r2SCAN run on zinc-blende GaAs, Cl substitutional on As (Cl_As), q = +2 (remark: such values missed their lab check; one k-point can split like atoms by about 0.3 eV) finished: average change in arsenic 3d binding energy from its perfect-crystal value for 9 atoms 4.0 Å from the defect center (initial-state approximation) = 0.53 eV, average change in arsenic 3d binding energy from its perfect-crystal value for 3 atoms 4.1 Å from the defect center (initial-state approximation) = 0.54 eV